Calculated properties

Compound  Space group  Case  Method  Remark  Energy of substitution [eV]
ZrTa2  P6_3/mmc, #194  substitutional Ti on the Ta site (6-fold site), 1 out of 24  DFT-PBEsol  -  0.21
In3AlN3As  Pm  C substituting for As, 1 in 4  DFT (LDA)  doubtful: it includes the strain energy of another functional's geometry  0.50
Pd2Si  P31m, #157  substitutional Au on the Pd site (4-fold site), 1 out of 18  r2SCAN+rVV10  -  1.16
TiVAl2  P4/mmm, #123  substitutional Hf on the Ti site, 1 out of 9  TM  doubtful: it includes the strain energy of another functional's geometry  0.36
Ti8CN3  P-4m2, #115  substitutional O on the N site (site 1 of 2), 1 out of 6  optPBE-vdW  doubtful: it includes the strain energy of another functional's geometry  -1.75
Hf3Si2  P4/mbm  Ge substituting for Si, 1 in 12  DFT-r2SCAN  -  0.23
Ge5Te6  C2/m  In substituting for Ge (site 2 of 3), 1 in 15  DFT (LDA)  doubtful: it includes the strain energy of another functional's geometry  -0.55
Ga6Al2As7Sb  Pmm2  N substituting for As (site 3 of 4), 1 in 14  DFT-PBEsol  -  0.63